compound	symmetry	functional	unscreened plasma energy of free electrons [eV]	least unscreened plasma energy over polarisations [eV]	lowest plasmon [eV]	sunlight absorbed by an opaque piece [%]	daylight through a 10 nm film [%]	width of hyperbolic range [eV]
AlGaFe₂	I4/mmm, #139	r²SCAN	4.52	3.61	17.84	47	30	0.00